{"compound": "O6 Ta2 Ti1", "space_group": "P4_2/mnm, tetragonal", "method": "r2SCAN meta-GGA", "net magnetic moment [μB per atom]": 0.00}